[r²SCAN] H interstitial in amorphous InGaZnO4 (cooling rate 270 K/ps), realization no. 8 of the 168-atom cell, electron chemical potential at the CBM, atomic reference ½H2 (remark: a learned potential made the glass; the activation energy is too high, to judge by measurements): sum of the lowest formation energy and the long-range migration barrier, charge +1 = 0.01 eV